DFT results

crystal & symmetry & case & method & remark & result \\
\hline
Ti6AuAs2 & P31m & - & HSE & - & near-Fermi-level density of states (DOS, window half-width ≈ 0.4 eV) 0.511 states/eV per atom \\
EuPdP & P63/mmc & (11-20) surface, 6.2 Å film & r²SCAN & - & work function φ 3.7 eV \\
cubic InPd & Pm$\bar{3}$m & Fe dopant on a Pd site, 1/16 substitution & r2SCAN+rVV10 & doubtful & total magnetization of the cell 2.207 μ_B \\
tetragonal SnZnCu$_{2}$S$_{4}$ & I$\bar{4}$2m & Mo dopant on a Cu site, 1/8 substitution & r²SCAN & - & lattice constant a 5.452 Å; unit-cell parameter c 10.92 Å; average distance from the dopant site to its 4 nearest neighbors 2.310 Å; relative variation of the volume per atom 2.386 % \\
monoclinic Cd$_{3}$SeTe$_{2}$ & Cm & Bi dopant on a Te site (site 3 of 4), 1/12 substitution & HSE & - & theoretical largest gap near E$_{F}$ 0.749 eV; theoretical energy gap between occupied and unoccupied states 0.000 eV \\
tetragonal ordered Si$_{0.5}$Ge$_{0.1}$Sn$_{0.4}$ & I$\bar{4}$m2 & P dopant on a Si site (site 3 of 3), 1/15 substitution & TM & doubtful: it includes the strain energy of another functional's geometry & energy of substitution 0.3 eV \\
NiCu & C2/m & (001) surface, 7.7 Å film & DFT-LDA & - & theoretical band gap E$_{g}$ 0.0 eV \\
trigonal In$_{6}$PtSr$_{2}$(10$\bar{1}$0) surface & P$\bar{3}$m1 & 5.7 Å slab & r²SCAN & - & surface energy σ 0.5 J/m² \\
YNi4Sn6 & I-42m & (001) surface, 9.3 Å film & HSE12s & - & near-Fermi-level density of states (DOS, window half-width ≈ 0.2 eV) 0.413 states/eV per atom \\
orthorhombic Hg$_{2}$CdSeTe$_{2}$(100) surface & Imm2 & 11.3 Å slab & HSE & - & electron affinity (EA) 4.3 eV \\
velikite (SnHgCu$_{2}$S$_{4}$) & - & Ga dopant on a Sn site, 1/4 substitution & r²SCAN & - & lattice constant a 5.544 Å; unit-cell parameter c 10.91 Å; relative variation of the volume per atom -1.750 % \\
trigonal CdCaCs$_{2}$I$_{6}$(10$\bar{1}$0) surface & P$\bar{3}$m1 & 14.3 Å slab & HSE & - & electron affinity (EA) 2.6 eV \\
monoclinic Cd$_{3}$MgSeTe$_{3}$ & Pm & - & PET-OMAD-S+D3(BJ) (machine-learned potential) & - & incompressibility 45 GPa \\
rhombohedral Al$_{5}$PAs$_{2}$Sb$_{2}$ & R3m & neutral Cu interstitial, 40-atom supercell & r²SCAN & - & maximum displacement of a host atom from its unrelaxed position 0.255 Å \\
monoclinic Pt$_{2}$Pd$_{2}$Fe & Cm & - & MACE-MPA-0 (machine-learned potential) & - & isotropic aggregate V$_{S}$ 2.215 km/s; Debye temperature derived from elastic moduli 300.6 K \\
hexagonal CuPtBa & P$\bar{6}$m2 & Sr dopant on a Ba site, 1/8 substitution & r²SCAN & - & lattice constant a 4.347 Å; unit-cell parameter c 4.469 Å; average distance from the dopant site to its 12 nearest neighbors 3.330 Å; relative variation of the volume per atom -1.144 % \\
sodium yttrium pyrophosphate & P21, #4 & silicon atom occupying a phosphorus lattice site (site 1 of 2), 1 out of 8 & r²SCAN & - & total magnetization of the cell 1 μ_B; maximum local spin moment 0.390 μ_B \\
CuPd4O8 & R3m & - & WC & - & net magnetization 0.0 μB/atom \\
tetragonal CuTiZr$_{2}$(110) surface & P4/mmm & 8.7 Å slab & r²SCAN & - & near-Fermi-level density of states (DOS, window half-width ≈ 0.2 eV) 1.205 states/eV per atom \\
tetragonal Hf$_{5}$CN$_{4}$ & I4/mmm & - & PET-OMAD-S (machine-learned potential) & - & ΔE$_{f}$ -1.8 eV/atom \\
Ba2CaPbTi4O12 & Fmm2 & - & OFR2 & doubtful: it includes the strain energy of another functional's geometry & ΔH$_{mix}$ relative to BaPbTi$_{2}$O$_{6}$ (Pmm2) and BaCaTi$_{2}$O$_{6}$ (Pmm2) 0.935 meV atom⁻¹ \\
TaW2Mo & Fm-3m & (110) surface, 4.5 Å film & HSE & doubtful: it includes the strain energy of another functional's geometry & surface energy σ 3.3 J/m² \\
W6Ag & R-3 & - & HSE & doubtful: it includes the strain energy of another functional's geometry & ΔE$_{f}$ 0.3 eV/atom \\
monoclinic CoTaTe$_{2}$ & P2$_{1}$/c & - & HSE06+D3(BJ) & doubtful: it includes the strain energy of another functional's geometry & ΔE$_{f}$ -0.3 eV/atom \\
hexagonal Ru$_{3}$Sc$_{3}$Ge$_{2}$Si(10$\bar{1}$0) surface & P$\bar{6}$2m & 17.9 Å slab & r2SCAN+SOC & doubtful: it includes the strain energy of another functional's geometry & surface energy σ 2.1 J/m² \\
monoclinic NbFeSr$_{2}$O$_{6}$(010) surface & P2$_{1}$/c & 11.1 Å slab & r2SCAN+rVV10 & not the ground state & surface energy σ 1.4 J/m² \\
orthorhombic GaMg$_{3}$ & Pmmn & Al dopant on a Ga site, 1/8 substitution & r²SCAN & - & energy of substitution 0.4 eV \\
monoclinic Ga$_{3}$AlLu$_{4}$C$_{4}$ & Cm & - & HSE & - & theoretical band gap E$_{g}$ 0.0 eV \\
hexagonal Rh$_{3}$MgCa$_{2}$ & P6$_{3}$/mmc & - & GGA-PBEsol & - & elastic tensor component C$_{33}$ 158.9 GPa; elastic tensor component C$_{44}$ 16.39 GPa; Poisson's ratio (Voigt–Reuss–Hill average) 0.364; polycrystalline longitudinal sound velocity 4.725 km/s; isotropic aggregate V$_{S}$ 2.187 km/s; Debye temperature derived from elastic moduli 279.1 K \\
tetragonal Zn$_{5}$Ag$_{4}$Hf(110) surface & P4/mmm & 6.5 Å slab & GGA-PBEsol & - & near-Fermi-level density of states (DOS, window half-width ≈ 0.2 eV) 0.443 states/eV per atom \\
trigonal PtCo$_{2}$ & P$\bar{3}$m1 & - & DFT-LDA & - & near-Fermi-level density of states (DOS, window half-width ≈ 0.4 eV) 1.028 states/eV per atom; degree of spin polarisation around E$_{F}$ -50.88 %; maximum local spin moment 1.738 μ_B \\
rock-salt ScSe & Fm-3m & I substituting for Se, 1 in 16 & GGA-PBEsol & - & energy of substitution 2.2 eV \\